Simulation summary

Task: estimate the BEEF-vdW result for C₂NNbZr₂ (space group I4/mmm).
Answer: density of electronic states g(E) within roughly 0.2 eV on either side of the Fermi level 0.328 states/eV per atom

Task: estimate the TM result for Cs₃PS₃ (space group R3m) (uniaxial strain ε = +0.75% along [11̄00]).
Answer: mean atomic volume 32.6 Å3/atom

Q: What does HSE give for barium lutetium oxide (Ba₂Lu₂O₅) (space group P4/mmm)?
A: The calculated direct band gap is 3.443 eV.

Task: estimate the GGA-PBEsol result for sodium silver thallium chloride (NaAg₂TlCl₆) (space group R3).
Answer: B_0 34 GPa

Task: estimate the OFR2 result for Ti₄TaCu₃ intermetallic (space group P4/mmm).
Answer: density of electronic states g(E) within roughly 0.2 eV on either side of the Fermi level 1.219 states/eV per atom

Q: What does DFT-LDA give for indium tin antimonide (InSnSb) (space group P3m1) (in the AuSnSb lattice)?
A: The density of electronic states g(E) within roughly 0.2 eV on either side of the Fermi level is 0.400 states/eV per atom.

Q: What does PBE0 give for Pb₆S₂Se₅Zn (space group R3m)?
A: The calculated band gap is 2.00 eV.

Task: estimate the r²SCAN+D3(BJ)-ATM result for rubidium cadmium indium iodide (RbCdInI₆) (space group P312).
Answer: static k value 8.0